Calculations on an O atom (bonded to 2 In, 1 Ga and 1 Zn; 2.76 Å from the defect) at interstitial H (charge -1; as H on metal; nearest metals In at 1.8 Å, Ga at 2.7 Å, Zn at 2.9 Å, Ga at 2.9 Å and In at 2.9 Å) in a-InGaZnO4 model prepared by cooling at 3 K/ps with LAK on r2SCAN geometries (remark: such values missed their lab check; a learned potential made the glass; usually not the lowest form at this charge; includes a lasting rearrangement of the glass) yield a quadrupole coupling C_Q of ¹⁷O of -2.39 MHz.